| compound | space group | method | average distance from the Cu site to its 14 nearest neighbors [Å] |
|---|---|---|---|
| Al5Co2MnPtCu | Pm | DFT (PBEsol) | 2.712 |